Simulation summary

amorphous SiO<sub>2</sub> surface with 4.1 OH groups per nm², band of the twist of CH2 bonded to C and N (mixed with the wag of CH2 bonded to C and N; one mode per cell) at the reacting site after the step O-H* + (O)2Hf(NEtMe)2* → (O)3Hf(NEtMe)* + HNEtMe (earlier: Hf(NEtMe)4 binds at O-H and loses NEtMe as HNEtMe, then the grafted group loses NEtMe as HNEtMe to another O-H), 1.5 nm² cell
functional: r2SCAN+rVV10
remark: one small patch, and a learned potential made the glass; the product may have lower forms
fraction of the band's vibrational character from the assigned motion: 41 %

β-Si<sub>3</sub>N<sub>4</sub>(0001) with surface densities of 6.0 nm⁻² for NH<sub>2</sub> and 6.0 nm⁻² for NH, band of the rock of CH2 bonded to C and Si (mixed with the rock of CH2 bonded to two C; one mode per cell) at the reacting site after the step N-H* + Si(nPr)(OMe)3 → N-Si(nPr)(OMe)2* + MeOH, 1.5 nm² cell
functional: r2SCAN+rVV10
remark: the product may have lower forms
fraction of the band's vibrational character from the assigned motion: 51 %